Calculated properties

formula & symmetry & case & functional & remark & result \\
\hline
SnGe & P63mc & +1.6% uniaxial strain along [11-20], other dimensions held & DFT (LDA) & - & ΔE vs. the undeformed cell 2.381 meV per atom; stress along the uniaxial loading direction (positive for tension) 1.683 GPa \\
MoGaAs & I4mm & +0.8% biaxial strain in the (110) plane & PET-OMAD-S (machine-learned potential) & - & ΔE vs. the undeformed cell 2.192 meV per atom; ⟨σ$_{∥}$⟩ (tension positive) 2.920 GPa \\
K$_{4}$SbTaO$_{6}$ & No. 143 & -3% uniaxial strain along [0001] & SevenNet-l3i5+D3(BJ) (machine-learned potential) & - & ΔE vs. the undeformed cell 6.199 meV per atom; stress along the uniaxial loading direction (positive for tension) -4.040 GPa \\
SnSb2S2Te2 & - & sheet, +2% biaxial strain in its plane & revPBE & - & ΔE vs. the undeformed cell 4.539 meV per atom; mean normal membrane stress (tension positive) 1.742 N/m \\
KMgSb & No. 129 & -1.5% biaxial strain in the (001) plane & DFT (LDA) & - & ΔE vs. the undeformed cell 2.544 meV per atom; ⟨σ$_{∥}$⟩ (tension positive) -0.921 GPa \\
Ga$_{6}$PN$_{5}$ & No. 157 & +0.5% biaxial strain in the (0001) plane & MACE-MPA-0 (machine-learned potential) & - & ΔE vs. the undeformed cell 0.519 meV per atom; ⟨σ$_{∥}$⟩ (tension positive) 1.250 GPa \\
Ni$_{8}$GeSi$_{7}$ & No. 8 & -0.8% biaxial strain in the (001) plane & DFT-r2SCAN & doubtful & ΔE vs. the undeformed cell 1.339 meV per atom \\
RhCu$_{2}$Al$_{6}$ & No. 12 & -2% uniaxial strain along [100] & DFT-PBE & - & ΔE vs. the undeformed cell 2.657 meV per atom; stress along the uniaxial loading direction (positive for tension) -2.587 GPa \\
monoclinic ZrO2 & P21/c & +1.5% biaxial strain in the (001) plane, other dimensions held & rigid-ion Morse (force field) & - & ΔE vs. the undeformed cell 10.52 meV per atom; ⟨σ$_{∥}$⟩ (tension positive) 9.199 GPa \\
trigonal Se & P3221 & +3.6% biaxial strain in the (11-20) plane & PBE+D3 & - & ΔE vs. the undeformed cell 10.91 meV per atom; ⟨σ$_{∥}$⟩ (tension positive) 2.058 GPa \\
Si2GeSn & Pmm2 & +3% shear strain between [100] and [001] & GFN1-xTB (tight binding) & - & ΔE vs. the undeformed cell 2.196 meV per atom; τ 0.957 GPa \\
TaNbP$_{2}$ & No. 44 & +1.5% uniaxial strain along [010] & DFT-r2SCAN & - & ΔE vs. the undeformed cell 3.046 meV per atom; stress along the uniaxial loading direction (positive for tension) 3.893 GPa \\
Ta$_{3}$W$_{2}$C$_{5}$ & No. 71 & -1% biaxial strain in the (001) plane & MACE-MPA-0 (machine-learned potential) & - & ΔE vs. the undeformed cell 4.472 meV per atom; ⟨σ$_{∥}$⟩ (tension positive) -6.665 GPa \\
Sc$_{5}$In$_{2}$N$_{7}$ & No. 139 & +1.5% uniaxial strain along [001] & DFT-PBE & - & ΔE vs. the undeformed cell 1.899 meV per atom; stress along the uniaxial loading direction (positive for tension) 3.443 GPa \\
rutile titanium dioxide & No. 136 & -3% biaxial strain in the (001) plane, other dimensions held & PET-OMat-S (machine-learned potential) & - & ΔE vs. the undeformed cell 27.99 meV per atom; ⟨σ$_{∥}$⟩ (tension positive) -15.17 GPa \\
TiSiO4 & Cmmm & +0.75% biaxial strain in the (001) plane & rigid-ion Morse (force field) & - & ΔE vs. the undeformed cell 1.417 meV per atom; ⟨σ$_{∥}$⟩ (tension positive) 3.166 GPa \\
ScInAl$_{2}$O$_{6}$ & No. 146 & +2% biaxial strain in the (10-10) plane, other dimensions held & SevenNet-0 (machine-learned potential) & - & ΔE vs. the undeformed cell 9.291 meV per atom; ⟨σ$_{∥}$⟩ (tension positive) 6.930 GPa \\
Ge$_{3}$Si$_{3}$N$_{8}$ & No. 174 & +1% uniaxial strain along [0001] & PET-OMat-S (machine-learned potential) & - & ΔE vs. the undeformed cell 1.458 meV per atom; stress along the uniaxial loading direction (positive for tension) 4.018 GPa \\
Ni$_{3}$Au$_{3}$Sn$_{2}$ & No. 6 & +0.5% biaxial strain in the (001) plane & MACE-MPA-0 (machine-learned potential) & - & ΔE vs. the undeformed cell 0.281 meV per atom; ⟨σ$_{∥}$⟩ (tension positive) 0.562 GPa \\
GaAlP$_{2}$ & No. 115 & +1.5% biaxial strain in the (001) plane & RPBE & - & ΔE vs. the undeformed cell 3.739 meV per atom; ⟨σ$_{∥}$⟩ (tension positive) 1.820 GPa \\
CaPd2As2 & I4/mmm & -4.5% biaxial strain in the (001) plane & DFT-r2SCAN & doubtful & ΔE vs. the undeformed cell 31.20 meV per atom \\
GaScO$_{3}$ & No. 161 & +1.6% uniaxial strain along [11-20] & DFT-PBE & - & ΔE vs. the undeformed cell 1.745 meV per atom; stress along the uniaxial loading direction (positive for tension) 3.354 GPa \\
half-Heusler TaFeSb & - & +1% biaxial strain in the (001) plane & PET-OMat-S (machine-learned potential) & - & ΔE vs. the undeformed cell 3.850 meV per atom; ⟨σ$_{∥}$⟩ (tension positive) 3.518 GPa \\
TaRuIrCo & Pmmm & +1.2% uniaxial strain along [010] & PET-OMat-S (machine-learned potential) & - & ΔE vs. the undeformed cell 1.562 meV per atom; stress along the uniaxial loading direction (positive for tension) 2.907 GPa \\